With r2SCAN, we obtain for Li12U3WN12 (Im-3m) a modulus of elasticity in shear of 91 GPa and a Young's modulus of elasticity of 229 GPa. Calculations on Mg₅CdS₆ (C2/m, No. 12) with r2SCAN yield a calculated density of 3.26 g cm⁻³, a decomposition energy ΔEd (compound minus competing phases) of 26 meV atom⁻¹ and a cohesive energy Ec of 3.79 eV per atom. With Boltzmann equation in r2SCAN, we obtain for CdO (Fm-3m) a relative coherence contribution to the lattice thermal conductivity at room temperature (BTE, r2SCAN) of 1.86 % and a mean fractional phonon linewidth at room temperature from r²SCAN Boltzmann transport calculations of 5.58 %. Experimentally, HgSe (F-43m) has a band gap of 0.0 eV (zero-gap material). Calculations on HgSe (mercury(II) selenide) (Pnma, No. 62) with r2SCAN yield a theoretical bandgap of 1.48 eV.